{"compound": "Zr2TaMoC4", "space_group": "P1", "system": "neutral Mo-on-Zr antisite (site 1 of 2), 32-atom cell", "method": "r²SCAN", "mean outward relaxation of the nearest neighbours around the defect [angstrom]": -0.045, "greatest distance moved by any host atom [angstrom]": 0.196}
{"compound": "In1 Mo3 S3", "space_group": "P6_3/m, No. 176", "method": "r²SCAN", "a [angstrom]": 8.716, "c lattice constant [angstrom]": 4.433, "theoretical density [g/cm^3]": 5.681, "⟨d_NN⟩ [angstrom]": 2.600, "minimum distance between any two atoms [angstrom]": 2.478}
{"compound": "Hf2ZrRh", "space_group": "P4/mmm", "system": "neutral Hf-on-Rh antisite, 32-atom cell", "method": "r²SCAN", "density of states N(E) averaged over approximately E_F ± 0.4 eV [states/eV per atom]": 1.004}
{"compound": "Ag1 Ga12 Y3", "space_group": "P4/mmm, No. 123", "method": "TM", "density of states N(E) averaged over approximately E_F ± 0.4 eV [states/eV per atom]": 0.340}